| Crystal | Space group | Functional | Remark | Energy relative to the composition-weighted average of W3Au and Ta3Au in their Pm-3n forms [meV/atom] |
|---|---|---|---|---|
| Ta2WAu | Ama2 | HSE12 | doubtful: it includes the strain energy of another functional's geometry | -0.401 |